alpha-cristobalite silica, under uniaxial strain of -1% in the [110] direction by GGA-PBE -> lattice constant a 5.068 Å, lattice constant c 7.104 Å, density 2.187 g/cm³, mean distance to the nearest neighbour 1.625 Å, shortest distance from O to its first shell of neighbours 1.625 Å, longest distance from O to its first shell of neighbours 1.625 Å [lab value: unstrained SiO2 (cristobalite, P41212): density = 2.26 g/cm³ (X-ray density, phase in fly ash sintered at 1200 C, X-ray diffraction); unstrained SiO2 (low-cristobalite, P41212): a = 4.97, c = 6.94 Å]